Calculations on δ3-MoN with revTPSS yield a magnetic moment per atom of 0.00 Bohr magnetons per atom.
With r²SCAN, we obtain for cubic Laves phase Co$_{2}$Ta a magnetic moment per atom of 1.04 Bohr magnetons per atom.